HSE06 gives the (010) surface plane of orthorhombic GaCrAg$_{2}$F$_{8}$ (Cmmm) (11.4 Å slab) a magnetic moment of 0.25 Bohr magnetons per atom.
r²SCAN predicts that the (110) surface of MnO2 (I4/m) (6.9 Å film) (remark: not the ground state) has a magnetic moment of 1.00 Bohr magnetons per atom.
MS-PBEl gives the (110) surface plane of cubic IrFeTiHf (F$\bar{4}$3m) (8.8 Å slab) (remark: doubtful) a magnetic moment of 0.13 Bohr magnetons per atom.
HSE12s gives cubic Al$_{4}$Co$_{8}$ScZr$_{3}$ (Pm$\bar{3}$m) a magnetic moment of 0.66 Bohr magnetons per atom.
PBEsol+SOC gives the (100) surface plane of tetragonal Au$_{2}$Ho (I4/mmm) (3.7 Å slab) a magnetic moment of 1.15 Bohr magnetons per atom.
r²SCAN predicts that a slab model of the (110) surface of AlPt$_{2}$Co$_{3}$ (film thickness ca. 8 Å, Miller indices {110} in the underlying tetragonal lattice, Cu substitution at the outermost Al positions) has a magnetic moment of 1.05 Bohr magnetons per atom.
GGA-PBEsol predicts that monoclinic Co$_{5}$Ba$_{2}$Ge$_{4}$ (C2/m) has a magnetic moment of 0.13 Bohr magnetons per atom.
r²SCAN gives a slab model of the (010) surface of Fe$_{2}$P$_{2}$O$_{7}$ (ferrous pyrophosphate) (t ≈ 12 Å, outermost Fe atoms replaced with Co) a magnetic moment of 0.67 Bohr magnetons per atom.
r²SCAN predicts that orthorhombic PdCr$_{2}$V (Ama2) (remark: doubtful) has a magnetic moment of 0.58 Bohr magnetons per atom.
r²SCAN predicts that cubic NbCrSr$_{2}$O$_{6}$ (Fm$\bar{3}$m) (remark: not the ground state) has a magnetic moment of 0.30 Bohr magnetons per atom.
r²SCAN predicts that the (100) surface plane of orthorhombic FeTaSi (Pnma) (12.2 Å slab) (remark: doubtful) has a magnetic moment of 0.16 Bohr magnetons per atom.
PBEsol+U+SOC predicts that cubic UKCsBr$_{6}$ (F$\bar{4}$3m) has a magnetic moment of 0.17 Bohr magnetons per atom.
rVV10 predicts that the (101) surface plane of tetragonal UBi$_{2}$ (uranium dibismuthide) (P4/nmm) (7.9 Å slab) (remark: not the ground state; doubtful) has a magnetic moment of 0.06 Bohr magnetons per atom.
GGA-PBEsol gives the (10-10) surface of ErAuSn (P63mc) (4.0 Å film) a magnetic moment of 0.83 Bohr magnetons per atom.
r²SCAN gives the (010) surface plane of double perovskite ReInSr$_{2}$O$_{6}$ (8.6 Å slab) a magnetic moment of 0.20 Bohr magnetons per atom.
GGA-PBEsol gives the (100) surface of FeCo3 (I4/mmm) (5.2 Å film) a magnetic moment of 2.02 Bohr magnetons per atom.
vdW-DF2 predicts that orthorhombic Pt$_{3}$Zn$_{5}$V (Imm2) has a magnetic moment of 0.22 Bohr magnetons per atom.
rVV10 predicts that a sheet of HfZrV2S8 (C2/m) (2 layers) has a magnetic moment of 0.17 Bohr magnetons per atom.
HSE06 gives the (11-20) surface of BaOsF6 (R-3m) (11.3 Å film) a magnetic moment of 0.25 Bohr magnetons per atom.
GGA-PBEsol gives the (101) surface plane of tetragonal NiCo$_{4}$Fe$_{5}$ (P4/m) (10.3 Å slab) a magnetic moment of 2.15 Bohr magnetons per atom.
HSE06 predicts that the (0001) surface plane of rhombohedral Co$_{3}$Fe$_{2}$ (R$\bar{3}$m) (12.1 Å slab) has a magnetic moment of 2.34 Bohr magnetons per atom.
PBEsol+U+SOC predicts that tetragonal Pu$_{2}$SOF$_{2}$ (P$\bar{4}$m2) has a magnetic moment of 1.55 Bohr magnetons per atom.
r²SCAN predicts that a slab model of the (111) surface of Al$_{2}$Ti$_{6}$C (~14 Å thick, indexed on the ordered crystal's axes, outermost Al replaced by Cd) has a magnetic moment of 0.34 Bohr magnetons per atom.
r²SCAN predicts that the (10$\bar{1}$0) surface plane of rhombohedral Cu$_{2}$NiPd (R$\bar{3}$m) (6.0 Å slab) has a magnetic moment of 0.17 Bohr magnetons per atom.